Al vacancy in the terminating Al layer of C2/m CuAl(110), ideal truncation of the bulk, most favorable termination, lattice angle β = 125° by r2SCAN meta-GGA (remark: not checked against measurements; a lower form of the defect may exist; this ideal face wouldn't be stable in equilibrium; the path runs obliquely to this direction) → attempt frequency ν$_{0}$ (Vineyard) across [1-10] 46 THz, magnitude of the imaginary mode frequency at the saddle point for the hop across [1-10] 2.1 THz
dissociative electron capture by gaseous Zr(O)H to give ZrO + H⁻ by PBE0-D3(BJ)//ωB97X-D3(BJ) (remark: not checked against measurements; a ground state's spin is unsure) → thermodynamic threshold energy at 0 K 2.18 eV
amorphous mixed oxide of indium, gallium and zinc in the atomic proportions 4:2:3, O atom (neighbours Ga at 1.84 Å (which has 4 O), Ga at 1.86 Å (4 O), In at 2.12 Å (6 O)), quenched structure 5, no defects by r2SCAN ΔSCF (remark: not checked against measurements; a learned potential made the glass) → O 1s core-level binding energy shift relative to the O average in the defect-free film 0.25 eV
Mn + Re system (two neutral atoms in free space), lowest potential curve found, separated-atom asymptote set to zero by scalar-relativistic Hartree-Fock (remark: not checked against measurements; lacks spin-orbit coupling, which matters here) → V(r = 1.6 Å) 13.36 eV, V(r = 1.8 Å) 7.366 eV, V(r = 2 Å) 4.318 eV, V(r = 2.2 Å) 2.586 eV
MoCl⁻ formation by electron attachment to gas-phase MoCl$_{2}$ with loss of a neutral chlorine atom by PBE0-D3(BJ)//ωB97X-D3(BJ) (remark: not checked against measurements; a ground state's spin is unsure) → thermodynamic threshold energy at 0 K 2.76 eV
gaseous Ta(SH)2⁻, triplet, anion of: bis(sulfanyl)tantalum by PBE0-D3(BJ)//ωB97X-D3(BJ) (remark: the singlet is spin-contaminated, so the true gap is probably about twice this; a ground state's spin is unsure) → singlet–triplet electronic energy gap (E$_{S}$ − E$_{T}$) 0.19 eV
gas-phase dissociation In(NHMe)3⁺ → In(NHMe)2 + NHMe⁺ (rearranged) by ωB97M-V//ωB97X-D3(BJ) (remark: not checked against measurements) → energy of dissociation at 0 K 1.10 eV
amorphous In-Zn oxide (In:Zn = 1:3), Zn atom (bonded to 5 O at 2.01 to 2.20 Å), defect-free, quenched sample 3 by r2SCAN with semicore states (remark: such values missed their lab check; a learned potential made the glass) → ⁶⁷Zn C_Q 13.1 MHz